Relaxed structures from a DFT study of As on C's site next to Mg on C's site in C (Fd-3m)

They can include metastable forms, forms that only their symmetry keeps from distorting, and reference structures, such as a clean host or a free molecule. Many lattices were held, and may come from another functional. Learned potentials proposed many of the starting structures, and made any amorphous part.

A supercell with the defect (1 As, 214 C and 1 Mg atoms, charge -1), relaxed in r2SCAN:
216
Lattice="0 0 10.6793 0 -10.6793 0 10.6793 0 0" pbc="T T T"
C 4.005 -10.236 0.449
C 2.233 -8.451 0.448
C 5.784 -8.46 0.439
C 4.01 -6.674 0.445
C 7.57 -6.674 0.439
C 0.473 -6.646 0.447
C 2.236 -4.892 0.449
C 5.784 -4.9 0.445
C 9.346 -4.895 0.449
C 4.002 -3.126 0.45
C 7.561 -3.123 0.448
C 5.756 -1.363 0.447
C 0.494 -10.254 0.506
C 7.461 -10.343 0.548
C 9.453 -8.351 0.548
C 0.451 -3.135 0.464
C 9.364 -1.384 0.507
C 2.245 -1.341 0.464
C 3.123 -9.344 1.342
C 1.349 -7.558 1.341
C 4.9 -7.567 1.332
C 3.121 -5.785 1.337
C 6.677 -5.789 1.332
C 10.243 -5.775 1.342
C 1.342 -4.012 1.345
C 4.896 -4.011 1.337
C 8.454 -4.012 1.342
C 3.122 -2.232 1.345
C 6.668 -2.238 1.341
C 4.885 -0.453 1.342
C 6.651 -9.364 1.359
C 10.278 -9.332 1.381
C 8.474 -7.54 1.359
C 10.228 -2.269 1.383
C 8.442 -0.489 1.382
C 1.379 -0.439 1.383
C 5.765 -10.237 2.244
C 9.347 -10.236 2.239
C 4.01 -8.454 2.225
C 7.57 -8.46 2.225
C 2.234 -6.672 2.227
C 5.789 -6.678 2.221
C 9.347 -6.655 2.244
C 0.451 -4.895 2.234
C 4.007 -4.897 2.226
C 7.564 -4.9 2.225
C 2.227 -3.117 2.232
C 5.782 -3.124 2.227
C 0.453 -1.343 2.246
C 4.005 -1.341 2.234
C 2.252 -10.237 2.253
C 0.473 -8.452 2.253
C 9.347 -3.143 2.253
C 7.562 -1.363 2.254
C 1.354 -9.341 3.132
C 4.888 -9.348 3.121
C 8.455 -9.345 3.118
C 3.121 -7.562 3.114
C 6.677 -7.567 3.11
C 10.243 -7.557 3.124
C 1.34 -5.783 3.116
C 4.897 -5.787 3.112
C 8.458 -5.778 3.121
C 3.116 -4.006 3.118
C 6.672 -4.011 3.114
C 10.235 -4.015 3.129
C 1.338 -2.228 3.127
C 4.893 -2.23 3.116
C 8.451 -2.244 3.133
C 6.667 -0.453 3.124
C 3.125 -0.445 3.129
C 10.238 -0.448 3.125
C 0.449 -10.232 4.01
C 4.005 -10.235 4.004
C 7.56 -10.236 4.004
C 5.784 -8.454 3.999
C 2.236 -8.45 4.007
C 9.346 -8.45 4.004
C 0.451 -6.666 4.004
C 4.008 -6.673 4.002
C 7.564 -6.674 3.999
C 2.227 -4.892 4.007
C 5.783 -4.897 4.002
C 9.345 -4.895 4.004
C 0.446 -3.116 4.012
C 4.003 -3.116 4.007
C 7.56 -3.126 4.007
C 2.226 -1.336 4.012
C 5.776 -1.341 4.004
C 9.342 -1.339 4.01
C 3.125 -9.341 4.884
C 6.668 -9.344 4.887
C 10.236 -9.336 4.889
C 1.342 -7.554 4.887
C 4.896 -7.562 4.888
C 8.454 -7.557 4.887
C 3.116 -5.781 4.893
C 6.672 -5.785 4.888
C 10.235 -5.77 4.884
C 1.335 -4 4.899
C 4.891 -4.006 4.893
C 8.451 -4.015 4.884
C 3.111 -2.224 4.899
C 6.664 -2.232 4.888
C 10.231 -2.228 4.896
C 1.338 -0.441 4.896
C 4.88 -0.445 4.885
C 8.447 -0.446 4.89
C 2.246 -10.225 5.764
C 5.756 -10.237 5.757
C 9.336 -10.225 5.775
C 7.561 -8.451 5.776
C 0.451 -8.435 5.764
C 4.002 -8.45 5.773
C 2.227 -6.667 5.782
C 5.782 -6.672 5.775
C 9.347 -6.646 5.757
C 0.446 -4.887 5.783
C 4.002 -4.892 5.783
C 7.56 -4.892 5.773
C 2.221 -3.11 5.789
C 5.777 -3.117 5.782
C 9.335 -3.135 5.764
C 0.44 -1.33 5.788
C 3.998 -1.336 5.783
C 7.545 -1.341 5.764
C 1.378 -9.325 6.631
C 10.228 -7.516 6.63
C 8.435 -2.268 6.631
C 6.626 -0.438 6.63
C 4.877 -9.34 6.655
C 8.448 -9.338 6.667
C 3.122 -7.554 6.667
C 6.668 -7.558 6.661
C 1.338 -5.772 6.671
C 4.893 -5.783 6.669
C 8.451 -5.766 6.655
C 3.111 -4 6.675
C 6.664 -4.012 6.668
C 10.231 -4.003 6.671
C 1.327 -2.217 6.682
C 4.883 -2.228 6.671
C 3.113 -0.441 6.671
C 10.221 -0.432 6.651
C 7.502 -10.253 7.515
C 0.502 -10.145 7.507
C 5.756 -8.452 7.536
C 9.364 -8.392 7.515
C 7.562 -6.645 7.536
C 9.255 -1.393 7.507
C 3.999 -10.232 7.56
C 2.245 -8.435 7.558
C 0.453 -6.653 7.556
C 4.005 -6.665 7.558
C 2.226 -4.887 7.563
C 5.776 -4.895 7.559
C 9.342 -4.889 7.56
C 0.44 -3.111 7.569
C 3.998 -3.116 7.563
C 7.545 -3.135 7.558
C 2.221 -1.33 7.569
C 5.763 -1.343 7.556
C 10.399 -9.096 8.289
C 8.206 -0.61 8.289
C 6.628 -9.332 8.41
C 4.885 -7.557 8.446
C 8.442 -7.517 8.41
C 6.667 -5.775 8.446
C 3.12 -9.337 8.452
C 1.379 -7.516 8.46
C 3.125 -5.77 8.454
C 10.238 -5.774 8.451
C 1.338 -4.003 8.458
C 4.88 -4.014 8.454
C 8.447 -4.01 8.453
C 6.626 -2.269 8.461
C 3.113 -2.228 8.458
C 10.221 -2.248 8.467
C 1.358 -0.432 8.467
C 4.884 -0.448 8.451
Mg 9.846 -0.057 8.842
C 7.461 -8.351 9.236
C 5.771 -10.236 9.342
C 0.494 -8.393 9.324
C 4.005 -8.45 9.342
C 5.765 -6.655 9.342
C 9.347 -6.66 9.342
C 2.252 -6.646 9.341
C 0.449 -4.889 9.346
C 4.005 -4.895 9.344
C 7.56 -4.895 9.343
C 5.756 -3.142 9.342
C 7.502 -1.384 9.325
C 3.999 -1.339 9.346
C 2.234 -10.225 9.353
C 2.246 -3.135 9.353
C 9.335 -3.124 9.353
C 0.502 -1.392 9.433
As 8.598 -9.487 10.091
C 1.342 -9.338 10.24
C 4.891 -9.345 10.233
C 3.123 -7.557 10.235
C 6.65 -7.54 10.214
C 10.278 -7.518 10.246
C 1.354 -5.767 10.238
C 4.888 -5.778 10.23
C 8.455 -5.781 10.233
C 3.125 -4.015 10.237
C 6.667 -4.012 10.235
C 10.236 -4.01 10.242
C 4.877 -2.244 10.238
C 8.448 -2.232 10.24
C 6.628 -0.489 10.247
C 3.12 -0.447 10.242
C 1.378 -2.268 10.253
C 10.399 -0.61 10.482
